formula	space group	case	functional	remark	energy relative to the Pm order [meV/atom]
tetragonal GaAlN2	P4/mmm, tetragonal	-	PET-OMAD-S (machine-learned potential)	-	7.732
rhombohedral Ta2SSe3	R3m, rhombohedral	-	PBE+D3(BJ)	-	-0.431
MoSeTe	C2/m	-	SevenNet-0 (machine-learned potential)	doubtful: it includes the strain energy of another functional's geometry	19.44
monoclinic GaAl3N4	Cc, monoclinic	-	PBEsol	-	-0.423
triclinic Ga3AlSb4	P1, triclinic	ordered Cm structure with 42% unlike-atom pairs	PET-OMat-S (machine-learned potential)	-	-0.004
monoclinic Pb2SeTe	P2/m, monoclinic	ordered variant in P4/mmm	r2SCAN	-	24.29
Cd2SSe	Cm	-	PET-MAD-S 1.6 (machine-learned potential)	-	3.230
triclinic Ga3AlAs4	P1, triclinic	ordered Cm structure with 42% unlike-atom pairs	PET-OMat-S (machine-learned potential)	-	-0.021
orthorhombic W3Mo5N8	Pmm2, orthorhombic	ordered Pmm2 structure with 56% unlike-atom pairs	PBEsol	doubtful: it includes the strain energy of another functional's geometry	-0.332
orthorhombic Zr2CN	Pmmn, orthorhombic	-	SCAN	doubtful: it includes the strain energy of another functional's geometry	3.209